formula; symmetry; functional; Drude plasma frequency [eV]; √⟨v_F²⟩ [×10⁵ m/s]; figure of merit ρ0λ [×10⁻¹⁶ Ω m²]; minimum plasma frequency [eV]; max. plasma freq. [eV]; product of bulk resistivity and mean free path (ρ0λ) along the optimal axis [×10⁻¹⁶ Ω m²]
La₅Pd₂Al₃; #63; DFT-r2SCAN; 1.73; 2.02; 35.9; 1.57; 1.90; 30.9
Bi₂SbSe₄; #12; r2SCAN+rVV10; 2.67; 5.47; 39.5; 1.41; 3.14; 28.2